Compound & System & Functional & Remark & Si–F distance of the forming or breaking bond in the activated complex [Å] & Mo–O distance of the forming or breaking bond in the activated complex [Å] & Si–O distance of the forming or breaking bond in the activated complex [Å] & Mo–F distance of the forming or breaking bond in the activated complex [Å] \\
\hline
amorphous Al$_2$O$_3$ film surface with an areal OH density of 7.2/nm² & reaction O-[C3H9Si]* + MoOF4 → O-MoOF3* + [C3H9Si]F at a full inhibitor layer of (dimethylamino)trimethylsilane (bound by SiMe3(NMe2) + H* → SiC3H9* + C2H7N; 2.7 per nm²), in-plane cell area 1.11 nm² & r2SCAN+rVV10 & an unconfirmed saddle; one patch of a glass that a learned potential made; the slab has a lower form & 1.88 & 2.00 & 1.96 & 2.06 \\